Compound  Space group  System  Theory  Remark  Result
HfZr4C2N3  R3m  under an applied pressure of 8 GPa  r²SCAN+rVV10  doubtful  density of states within about 0.2 eV of the Fermi energy 0.221 states/eV per atom
ScTiAl2O6  R3  -  DFT-PBEsol  -  density of states within about 0.2 eV of the Fermi energy 0.515 states/eV per atom; spin polarisation near the Fermi level 99.99 %; largest local magnetic moment (spin contribution) 0.812 Bohr magnetons